At the PBEsol + non-self-consistent spin-orbit coupling on rescaled r2SCAN geometries level, a freestanding 0.67-nm-thick (111)-oriented thin film of Ir (#225) (3-atomic-layer slab, ordered F adsorption on the top side at a coverage of 7.8 × 10¹⁴ atoms/cm², conduction along [10-1] at 300 K) (remark: not checked against measurements) shows a ballistic Landauer conductance per width of 12.7 G₀/nm, a ballistic conductance per unit area of 1.48 ×10¹⁵ S/m², a ballistic conductance per unit area normalised by its bulk value of 0.763, a conductivity relative to bulk at the same constant relaxation time of 0.493 and a fraction of the adsorbate-free film's ballistic conductance along the same lattice direction of 0.732.
According to PBEsol on rescaled r2SCAN geometries, a freestanding 1.1-nm-thick (111)-oriented thin film of Rh (#225) (conduction along [10-1] at 300 K, 5 atomic planes thick) (remark: not checked against measurements; functionals differ widely on its moments) has a ballistic Landauer conductance per width of 26.9 G₀/nm, a ballistic conductance per unit area of 1.91 ×10¹⁵ S/m², a ballistic conductance per unit area normalised by its bulk value of 0.821 and a conductivity relative to bulk at the same constant relaxation time of 0.669.
At the DFT (r2SCAN) level, a freestanding 0.63-nm-thick (110)-oriented thin film of RhAl (#221) (3-atomic-layer slab, ordered Cl adsorption on the top side at a coverage of 8 × 10¹⁴ atoms/cm², conduction along [001] at 300 K) (remark: not checked against measurements; the adsorbed atoms are so close that they probably repel and overlap) shows a ballistic conductance per width G/W at -0.2 eV relative to the Fermi level of 5.43 G₀/nm, a ballistic conductance per width G/W at -0.1 eV relative to the Fermi level of 5.52 G₀/nm, a ballistic conductance per width G/W at +0.1 eV relative to the Fermi level of 5.87 G₀/nm and a ballistic conductance per width G/W at +0.2 eV relative to the Fermi level of 5.89 G₀/nm.
At the RPBE on rescaled r2SCAN geometries level, a freestanding 1.74-nm-thick (112)-oriented thin film of TaP (#109) (16 atomic layers thick, inequivalent surfaces, Ta termination on top, current in the [11-1] direction at 300 K) (remark: not checked against measurements; functionals differ widely on its moments) shows a ballistic conductance per width G/W at -0.2 eV relative to the Fermi level of 3.21 G₀/nm, a ballistic conductance per width G/W at -0.1 eV relative to the Fermi level of 3.83 G₀/nm, a ballistic conductance per width G/W at +0.1 eV relative to the Fermi level of 3.55 G₀/nm and a ballistic conductance per width G/W at +0.2 eV relative to the Fermi level of 4.20 G₀/nm.
According to DFT (r2SCAN), a freestanding 2.39-nm-thick (0001)-oriented thin film of MoP (#187) (thickness 15 atomic layers, two Mo-terminated surfaces, T = 300 K, I ∥ [1-100]) (remark: not checked against measurements) has a ballistic conductance per width G/W at -0.2 eV relative to the Fermi level of 18.0 G₀/nm, a ballistic conductance per width G/W at -0.1 eV relative to the Fermi level of 18.4 G₀/nm, a ballistic conductance per width G/W at +0.1 eV relative to the Fermi level of 16.9 G₀/nm and a ballistic conductance per width G/W at +0.2 eV relative to the Fermi level of 16.4 G₀/nm.
According to DFT (r2SCAN), a freestanding 1.18-nm-thick (001)-oriented thin film of NbAs (#109) (asymmetric slab of 8 atomic layers, Nb-terminated top surface, 300 K, transport along the higher-conductivity in-plane <100> direction) (remark: not checked against measurements; magnetic here, unlike the bulk, perhaps spuriously) has a ballistic Landauer conductance per width of 4.36 G₀/nm, a ballistic conductance per unit area of 0.287 ×10¹⁵ S/m², a ballistic conductance per unit area normalised by its bulk value of 5.68, a conductivity relative to bulk at the same constant relaxation time of 4.55 and a G↑/(G↑ + G↓) in the ballistic limit (↑ = majority spin) of 51 %.
According to DFT (r2SCAN), a freestanding 0.71-nm-thick (111)-oriented thin film of Al3Sc (#221) (conduction along [1-21] at 300 K, 3 atomic planes thick) (remark: not checked against measurements; very sensitive to the Fermi level) has a ballistic conductance per width G/W at -0.2 eV relative to the Fermi level of 4.36 G₀/nm, a ballistic conductance per width G/W at -0.1 eV relative to the Fermi level of 2.52 G₀/nm, a ballistic conductance per width G/W at +0.1 eV relative to the Fermi level of 4.38 G₀/nm and a ballistic conductance per width G/W at +0.2 eV relative to the Fermi level of 5.35 G₀/nm.
According to PBEsol + non-self-consistent spin-orbit coupling on rescaled r2SCAN geometries, a freestanding 0.45-nm-thick (100)-oriented thin film of RuAl (#221) (thickness 3 atomic layers, two Al-terminated surfaces, T = 300 K, I ∥ [011]) (remark: not checked against measurements; run without spin, though it may be magnetic) has a ballistic Landauer conductance per width of 3.57 G₀/nm, a ballistic conductance per unit area of 0.619 ×10¹⁵ S/m², a ballistic conductance per unit area normalised by its bulk value of 0.463 and a conductivity relative to bulk at the same constant relaxation time of 0.350.
At the RPBE on rescaled r2SCAN geometries level, a free-standing 1.12 nm thick (110) film of Mo (Im-3m) (5 atomic layers, 300 K, current along [001]) (remark: not checked against measurements) shows a ballistic conductance per width G/W at -0.2 eV relative to the Fermi level of 19.4 G₀/nm, a ballistic conductance per width G/W at -0.1 eV relative to the Fermi level of 19.2 G₀/nm, a ballistic conductance per width G/W at +0.1 eV relative to the Fermi level of 22.4 G₀/nm and a ballistic conductance per width G/W at +0.2 eV relative to the Fermi level of 24.9 G₀/nm.
At the PBEsol on rescaled r2SCAN geometries level, a free-standing 1.95 nm thick (001) film of MoSi2 (I4/mmm) (15 atomic layers, both faces Si-terminated and cut 1.29 Å above the next Mo layer, 300 K, current along [110]) (remark: not checked against measurements) shows a ballistic Landauer conductance per width of 5.61 G₀/nm, a ballistic conductance per unit area of 0.223 ×10¹⁵ S/m², a ballistic conductance per unit area normalised by its bulk value of 1.83 and a conductivity relative to bulk at the same constant relaxation time of 1.58.
At the DFT (r2SCAN) level, a free-standing 0.84 nm thick (001) film of NiSi (Pnma) (12 atomic layers, both faces Si-terminated and cut 0.59 Å above the next Ni layer, with 5.9 O atoms/nm² adsorbed in an ordered layer on the top face, 300 K, current along [010]) (remark: not checked against measurements) shows a ballistic Landauer conductance per width of 5.34 G₀/nm, a ballistic conductance per unit area of 0.495 ×10¹⁵ S/m², a ballistic conductance per unit area normalised by its bulk value of 0.874 and a conductivity relative to bulk at the same constant relaxation time of 0.652.
According to RPBE on rescaled PBEsol geometries, a freestanding 1.2-nm-thick (110)-oriented thin film of CoAl (#221) (conduction along [001] at 300 K, 6 atomic planes thick) (remark: not checked against measurements) has a ballistic conductance per width G/W at -0.2 eV relative to the Fermi level of 11.4 G₀/nm, a ballistic conductance per width G/W at -0.1 eV relative to the Fermi level of 11.4 G₀/nm, a ballistic conductance per width G/W at +0.1 eV relative to the Fermi level of 9.75 G₀/nm and a ballistic conductance per width G/W at +0.2 eV relative to the Fermi level of 9.22 G₀/nm.
At the DFT (r2SCAN) level, a free-standing 1.48 nm thick (110) film of IrAl (Pm-3m) (7 atomic layers, 300 K, current along [1-10]) (remark: not checked against measurements) shows a ballistic conductance per width G/W at -0.2 eV relative to the Fermi level of 6.81 G₀/nm, a ballistic conductance per width G/W at -0.1 eV relative to the Fermi level of 6.75 G₀/nm, a ballistic conductance per width G/W at +0.1 eV relative to the Fermi level of 6.52 G₀/nm and a ballistic conductance per width G/W at +0.2 eV relative to the Fermi level of 6.24 G₀/nm.
According to DFT (r2SCAN), a freestanding 3.93-nm-thick (100)-oriented thin film of Cu (#225) (conduction along [001] at 300 K, 22 atomic planes thick) (remark: not checked against measurements) has a ballistic Landauer conductance per width of 55.3 G₀/nm, a ballistic conductance per unit area of 1.09 ×10¹⁵ S/m², a ballistic conductance per unit area normalised by its bulk value of 0.984 and a conductivity relative to bulk at the same constant relaxation time of 0.961.
According to RPBE on rescaled r2SCAN geometries, a free-standing 1.1 nm thick (100) film of CuAl2 (I4/mcm) (11 atomic layers, both faces Al-terminated and cut 1.09 Å above the next Al layer, 300 K, current along [010]) (remark: not checked against measurements) has a ballistic Landauer conductance per width of 12.7 G₀/nm, a ballistic conductance per unit area of 0.881 ×10¹⁵ S/m², a ballistic conductance per unit area normalised by its bulk value of 0.934 and a conductivity relative to bulk at the same constant relaxation time of 0.787.
According to PBEsol on rescaled r2SCAN geometries, a free-standing 1.82 nm thick (110) film of NiAl (Pm-3m) (9 atomic layers, with 8.6 N atoms/nm² adsorbed in an ordered layer on the top face, 300 K, current along [1-10]) (remark: not checked against measurements) has a ballistic conductance per width G/W at -0.2 eV relative to the Fermi level of 14.1 G₀/nm, a ballistic conductance per width G/W at -0.1 eV relative to the Fermi level of 13.5 G₀/nm, a ballistic conductance per width G/W at +0.1 eV relative to the Fermi level of 13.4 G₀/nm and a ballistic conductance per width G/W at +0.2 eV relative to the Fermi level of 13.4 G₀/nm.